Simulation summary

aluminum at the Σ9 (114)[1-10] symmetric tilt grain boundary in fcc rhodium, solute at the Rh site with the most free volume, 1 atom per 1.23 nm²; DFT (r2SCAN) (remark: this method missed its lab check); segregation energy from a substitutional site in bulk Rh (negative if bound) -0.12 eV
wurtzite Al0.67Sc0.33N with B on 8.33% of the cation sites, (0001) film at -2% biaxial strain, one quasi-random Al28Sc16B4N48 cell, lowest unconstrained path found for polarization reversal in 48 formula units; HSE06 on r2SCAN+rVV10 geometries (remark: not checked against measurements); switching barrier 46.5 meV per formula unit
Si (Fd-3m), ordered alloy with B on 1 of 8 Si sites, neutral Si7B cell of symmetry P-43m, in tension along [111], other stresses relaxed; DFT (r2SCAN) (remark: on a k-mesh that may miss the band edges); theoretical band gap (from the highest filled to the lowest empty level, so zero if the guest adds carriers, at 0% tensile strain) 0.00 eV; theoretical band gap (from the highest filled to the lowest empty level, so zero if the guest adds carriers, at 1% tensile strain) 0.00 eV; theoretical band gap (from the highest filled to the lowest empty level, so zero if the guest adds carriers, at 2.5% tensile strain) 0.00 eV; theoretical band gap (from the highest filled to the lowest empty level, so zero if the guest adds carriers, at 5% tensile strain) 0.00 eV; theoretical band gap (from the highest filled to the lowest empty level, so zero if the guest adds carriers, at 7.5% tensile strain) 0.00 eV; theoretical band gap (from the highest filled to the lowest empty level, so zero if the guest adds carriers, at 10% tensile strain) 0.00 eV
Si–O scission in SiH<sub>3</sub>-OH(aq) by HF + H<sub>3</sub>O⁺, 3 more waters included explicitly, 1 mol dm⁻³ etchant with its components already associated, proceeds associatively; ωB97M-V/SMD//B3LYP-D4 (remark: this method missed its lab check); electronic energy of the reactant complex relative to the separated reactants -32.5 kJ/mol; electronic energy of the first transition state relative to the separated reactants (Si-F forms and 3 H transfers) -5.3 kJ/mol; electronic energy of the intermediate relative to the separated reactants (adduct) -56.1 kJ/mol; electronic energy of the second transition state relative to the separated reactants (Si-O breaks and H transfer) -42.1 kJ/mol; electronic energy of the product complex relative to the separated reactants -55.0 kJ/mol
amorphous InGaZnO<sub>4</sub> with 1.7 oxygen atoms per nm² of its clean surface exchanged for fluorine at 2 F per O, A = 1.16 nm² per surface cell; r2SCAN+rVV10 (remark: one patch of a glass that a learned potential made); mean Bader charge (added F bonded to 1 Ga) -0.73 e; mean F-Ga bond length (added F bonded to 1 Ga) 1.741 Å
TiAl (P4/mmm), S trapped at a vacancy of Al, S next to 8 Ti and 4 Al; DFT (r2SCAN) (remark: run without spin, though r2SCAN would give the crystal moments); shortest S-Ti distance 2.77 Å; shortest S-Al distance 2.94 Å; distance of S from the nearest ideal Al site (a vacated one) 0.00 Å
fcc Cu(111) roughened by 0.5 monolayer of its own atoms on random lattice sites, mean of 2 samples, 89 Å² surface cell; LAK + Boltzmann transport (remark: the same calculation in r2SCAN missed its lab check); diffuseness 1 - p of electron scattering (share of drift momentum lost, 0 if specular) 0.568; added resistivity times thickness per surface of a thick film 6.67 μΩ cm nm
Sc-terminated ScSi(010) slab with Cl substituted at one Sc site 2.6 Å below the surface, axes c < a < b, Cl relaxes off the site; r2SCAN+rVV10 on rescaled rev-vdW-DF2 geometries (remark: the same calculation in rev-vdW-DF2 missed its lab check on pure metals; run without spin, though it may be magnetic; a whole plane shifted sideways, so it may depend on the slab's size; reference state: metastable, as a structure with a displaced host atom lies over 1 eV lower); segregation energy (from the like site 4.8 Å deep, negative if this site is favored) 0.01 eV
β-Si<sub>3</sub>N<sub>4</sub>(0001) surface with 6.0 NH<sub>2</sub> and 6.0 NH groups per nm², etch step (*N)2(*NH)SiF + H2O(g) + H2O(g) → (*N)2SiF(OH)···*NH2 + H2O(g) (H2O adding across the Si-N back bond (to *NH), with a second H2O as the proton's relay), A = 1.50 nm² per surface cell; ωB97M-V//r2SCAN+rVV10 with a CCSD(T) cluster correction (remark: not checked against measurements); co-adsorption energy of both molecules before reaction (negative if bound) -0.88 eV; reaction energy (from the separated reactants to the separated products) 0.68 eV; reaction energy (from the separated reactants to the adsorbed products, before desorption) 0.32 eV; desorption energy of the gaseous product 0.36 eV
gaseous CH3NHCHCH2, p = 10 Pa, p(N<sub>2</sub>) = 100 Pa; unimolecular rate theory on PBE0-D3(BJ) (remark: the same calculation in ωB97M-V missed its lab check on main-group rates; faster routes may be missing); log10 of an upper bound on the total one-step unimolecular decomposition rate in s⁻¹ (100 °C) -22.9; log10 of an upper bound on the total one-step unimolecular decomposition rate in s⁻¹ (200 °C) -14.2; log10 of an upper bound on the total one-step unimolecular decomposition rate in s⁻¹ (300 °C) -8.6; log10 of an upper bound on the total one-step unimolecular decomposition rate in s⁻¹ (400 °C) -4.7; temperature at which an upper bound on the total one-step unimolecular decomposition rate reaches 0.01 s⁻¹ 500 °C
Mn-doped monoclinic HfO<sub>2</sub> (P21/c) with Mn on 3.12% of cation sites and charge-compensating vacancies on 1.56% of O sites, no applied stress, one SQS realization with cell contents Hf<sub>31</sub>MnO<sub>63</sub>; r2SCAN+rVV10 (remark: not checked against measurements); energy relative to the polar Pca21 phase -44.1 meV per formula unit
amorphous MoO3 with 4.1 OH per nm² (a model of molybdenum's native oxide), reaction O-H* + SiMe2(NMe2)2 → O-SiMe2(NMe2)* + HNMe2 (SiMe2(NMe2)2 = bis(dimethylamino)dimethylsilane), 1.46 nm² cell; r2SCAN+rVV10 (remark: not checked against measurements; one patch of a glass that a learned potential made); reaction energy (from the separated reactants to the separated products) -1.21 eV
Ag at the Cu(111)/α-quartz SiO<sub>2</sub>(0001) coincidence interface with O-terminated SiO<sub>2</sub>, one solute atom per 0.66 nm², with SiO<sub>2</sub> strained 2.8% and 2.8% to fit a 4:1 surface-cell match at 0° rotation; DFT (PBEsol) (remark: not checked against measurements; an idealized interface, with no sites tried inside the SiO2); segregation energy from a substitutional site in bulk Cu (negative if bound) (most stable site) -0.25 eV
RhF<sub>6</sub> + H → RhF<sub>5</sub> + HF reaction with all species adsorbed on Al/Rh-terminated RhAl(110); RPBE//rev-vdW-DF2 (remark: this method puts whole depositions too far uphill); reaction energy (each species adsorbed separately) -2.39 eV
atomic O adlayer on Ru(10-15), lateral cell area: 1.35 nm²; optB88-vdW//rev-vdW-DF2; mean formation energy per adsorbate (0.7 per nm², against O2(g)) -3.21 eV; mean formation energy per adsorbate (3.0 per nm², against O2(g)) -3.12 eV; mean formation energy per adsorbate (5.9 per nm², against O2(g)) -2.80 eV; mean formation energy per adsorbate (8.9 per nm², against O2(g)) -2.59 eV; mean formation energy per adsorbate (11.8 per nm², against O2(g)) -2.43 eV; mean formation energy per adsorbate (13.3 per nm², against O2(g)) -2.33 eV
β-Ga2O3 (C2/m), Cu on Ga's site, charge +1, spin 3/2, on the Ga site with 6 O at a mean 2.00 Å, about Cs symmetry, nucleus: Cu with 6 O at 1.94 to 2.03 Å, part of the defect and with the most spin; hybrid DFT (HSE06) (remark: transition-metal guests' couplings missed their lab check; much of the isotropic part may be the PAW potential's error; the orbital term is left out, and may be large); isotropic ⁶³Cu hyperfine coupling a -208 MHz
ZrHfO<sub>4</sub> (P2<sub>1</sub>, no. 4), Ce-on-Zr substitution, ordered alloy; G0W0 from r2SCAN + r2SCAN relaxation energies (remark: less sure for a partly filled d or f shell; the host's gap may be too narrow; a doubtful quasiparticle; not converged with the cell's size; not checked against measurements); transition level above valence band (0/-1) 3.45 eV
Au substituting for Se in free-standing monolayer InSe; rev-vdW-DF2 (remark: not checked against measurements); formation energy when neutral (from fcc Au and solid Se) 2.51 eV
3C-SiC (F-43m), Ta on Si's site, with the pure elements as reservoirs; hybrid DFT (HSE06) (remark: a hybrid suits this metal reservoir poorly; not checked against measurements); formation energy with Fermi level in mid gap 2.08 eV; most stable charge with Fermi level in mid gap 1 e; formation energy with Fermi level at valence band top (charge +1) 0.96 eV
zinc-blende SiGe, Si vacancy adjacent to a Ga-on-Si substitution, ordered alloy, total magnetic moment 1 μB for q = -2 and 0 μB for q = -3; HISS (remark: the same atoms are lower as another defect; the pair isn't bound at some charges; such values missed their lab check); relaxation energy (charge -2, from the geometry of charge -3) 0.16 eV; Huang Rhys factor (charge -2, from the geometry of charge -3) 10; effective phonon energy (charge -2, along the -2/-3 configuration coordinate) 15 meV; relaxation energy (charge -3, from the geometry of charge -2) 0.16 eV; Huang Rhys factor (charge -3, from the geometry of charge -2) 10; effective phonon energy (charge -3, along the -2/-3 configuration coordinate) 15 meV
Fe adatom on a freestanding 2H-WSe<sub>2</sub> monolayer; rev-vdW-DF2 (remark: not checked against measurements); formation energy when neutral (from bcc Fe) 3.48 eV
gas-phase reaction Ba(OiPr)2 → Ba(OH)(OiPr) + propene; ωB97M-V//PBE0-D3(BJ) (remark: not checked against measurements); activation enthalpy at 298 K (one step) 250.7 kJ/mol; Gibbs energy of activation at 298 K and 1 bar (one step) 250 kJ/mol; Gibbs energy of activation at 500 K and 1 bar (one step) 250 kJ/mol; Gibbs energy of activation at 700 K and 1 bar (one step) 249 kJ/mol
TiN(111), with a full layer of O in the places of the next N, and H on one O in three, Zr atom (bonded to 4 Cl, and to O of the surface) of intact adsorbed ZrCl4, coverage 1.08 per nm²; r2SCAN+rVV10 (remark: an idealized termination); shortest bond length Zr-Cl 2.38 Å; longest bond length Zr-Cl 2.45 Å; bond length Zr-O (to the surface) 2.04 Å; height above the adsorbate-free surface's top heavy atom 2.2 Å
fluorinated α-Al<sub>2</sub>O<sub>3</sub>(0001) surface with 15.3 bridging F atoms per nm², surface F atom (bonded to 2 Al; level with the surface's top heavy atom; one of 21 alike); PBEsol ΔSCF on r2SCAN+rVV10 geometries (remark: its lab check passed, but had no case like this); core-level F 1s binding energy (from the vacuum level, calibrated to one measured line) 692.89 eV
amorphous SiO<sub>2</sub> film surface with an areal OH density of 4.1/nm², reaction O-[C4H12NSi]* + Hf(NMe2)4 → O-Hf(NMe2)3* + [C4H12NSi]NMe2 (Hf(NMe2)4 = tetrakis(dimethylamido)hafnium) at a full inhibitor layer of bis(dimethylamino)dimethylsilane (bound by SiMe2(NMe2)2 + H* → SiC4H12N* + C2H7N; 2.1 per nm²), 1.45 nm² supercell, gas pressure 10 Pa; transition-state theory on optB88-vdW//r2SCAN+rVV10 (remark: not checked against measurements; one patch of a glass that a learned potential made; the slab has a lower form; with estimated vibrations); log10 of the net rate per site in s⁻¹, ignoring competing reactions (150 °C) -17.3; log10 of the net rate per site in s⁻¹, ignoring competing reactions (250 °C) -14.8; log10 of the net rate per site in s⁻¹, ignoring competing reactions (350 °C) -13.1
Mg-doped α-PbO<sub>2</sub>-type TiO<sub>2</sub> (1 Mg_Ti + 1 V_O per 8 f.u.), stress-free P1 structure, lowest-energy arrangement identified; HSE06 on r2SCAN+rVV10 geometries (remark: not checked against measurements; the α-PbO2-type cell's phonons weren't tested); theoretical band gap 4.23 eV
gas-phase reaction AuMe(N2) → AuMe + N2; PBE0-D3(BJ) (remark: this method missed its lab check); bond dissociation enthalpy at 298 K 62.3 kJ/mol; reaction entropy at 298 K and 1 bar 134 J/(mol K)
TiHF + F⁺ dissociation channel of isolated TiHF<sub>2</sub>⁺; ωB97M-V//ωB97X-D3(BJ) (remark: not checked against measurements); dissociation energy at 0 K 14.71 eV
gas-phase DEA reaction ZrHF<sub>3</sub> + e⁻ → ZrHF<sub>2</sub>⁻ + F; r2SCAN-D4//ωB97X-D3(BJ) (remark: not checked against measurements); thermochemical threshold energy at 0 K 5.98 eV
the gas-phase ligand exchange Ru(EtCp)2 + AlCl3 → Ru(EtCp)Cl + Al(EtCp)Cl2; ωB97X-D3(BJ); transition-state entropy at 298 K and 1 bar (relative to the separated reactants, singlet path, step 1 of 2) -179.5 J/(mol K); zero-point contribution to the transition-state enthalpy (relative to the separated reactants, singlet path, step 1 of 2) 0.3 kJ/mol
C54 TiSi<sub>2</sub> (Fddd, no. 70), Ti vacancy adjacent to a Sn-on-Ti substitution, at the global minimum of its migration energy profile; RPBE (remark: a rival form or path lies close; not checked against measurements); relaxation volume 9.0 Å³
amorphous InGaZnO_x (In/Ga/Zn molar ratio 1/2/1), O atom (bonded to 3 In and 1 Ga; 2.61 Å from the defect) at an O vacancy (charge 0; the missing O was bonded to 3 In; nearest metals In at 1.8 Å, In at 2.0 Å, In at 2.6 Å, Ga at 3.4 Å and Ga at 4.0 Å); HSE06 on r2SCAN geometries (remark: such values missed their lab check; a learned potential made the glass; includes a lasting rearrangement of the glass); quadrupole coupling C_Q of ¹⁷O -3.36 MHz